Computed values

[LDA] B6P5N (Cm), Hg_B (site 4 of 4), 1 in 24 (remark: doubtful: the moment doesn't fit the electron count, so bands are partly filled on this k-mesh): net spin magnetisation per cell = 0.540 μ_B, largest on-site spin moment = 0.062 μ_B
[mBJ] Mg5ZnO6 (P31m), Va_Mg^× (site 2 of 2), 36-atom cell: net spin magnetisation per cell = 2 μ_B, largest on-site spin moment = 0.495 μ_B